Q: What does PET-OMAD-S (machine-learned potential) give for Hg2HfSe4 in I-4?
A: The lowest optical phonon at the zone centre (negative if imaginary) is 28.88 cm⁻¹.

Task: estimate the DFT (r2SCAN) result for AlNaSi in P4/nmm.
Answer: lowest optical phonon at the zone centre (negative if imaginary) 107.7 cm⁻¹

Task: estimate the DFT (PBE) result for Hf3N8Si3 in P-6 (cell parameters taken from Ge3Si3N8).
Answer: lowest optical phonon at the zone centre (negative if imaginary) -428.4 cm⁻¹

Q: What does DFT (PBEsol) give for marcasite-type FeP2 in Pnnm?
A: The lowest optical phonon at the zone centre (negative if imaginary) is 208.3 cm⁻¹.